Calculated properties

bare Rh(111), surface Rh atom (bonded to 9 Rh, and to Cl of the adsorbate; level with the adsorbate-free surface's top heavy atom; one of 8 alike) beside reacted PCl3 (split into P (on Rh) and 3 × Cl (on Rh)), coverage 1.01 per nm² | r²SCAN on r²SCAN+rVV10 geometries (remark: other products may be lower) | Bader charge on Rh in the ground state 0.08 e | Q_Bader of Rh (final state, incl. core-hole charge) -0.05 e | full span of initial-state Rh 3d5/2 XPS shifts within the set of like atoms (highest − lowest) 0.15 eV